## CoIn3Cu2 [No. 99], at p = 1.5 GPa
GGA-PBE results
net magnetization: 0.1 Bohr magnetons per atom

## TiAs [No. 216]
LDA results
mean atomic volume: 22 Å^3/atom